Calculated properties

Within r²SCAN, Pt at the Σ5 symmetric tilt grain boundary on the (310) plane with [001] tilt axis in fcc Cu (1 solute atom per 0.81 nm²) (remark: not checked against measurements) is found to have a solute segregation energy at the as-cleaved fracture surface, no redistribution to more stable sites, relative to a substitutional site in bulk Cu (negative means attraction to the surface) of 0.12 eV.
interfacial As in the Cu(111)/N-TiN(111) coincidence interface (N-terminated TiN) (one solute atom per 0.66 nm², with TiN strained -2.4% and -2.4% to fit a 4:3 surface-cell match at 30° rotation) was studied in r²SCAN (remark: not checked against measurements; an idealized interface, with no sites tried inside the TiN), where its surface segregation energy, substitutional solute in bulk Cu to the Cu fracture surface, negative if bound equals -1.31 eV.